Simulation summary

[PBEsol] Ru9Ir in P-6m2: atomic volume = 13.4 Å³ per atom
[LDA] CuFeBi in P4/nmm, +1.6% uniaxial strain along [001]: atomic volume = 16.3 Å³ per atom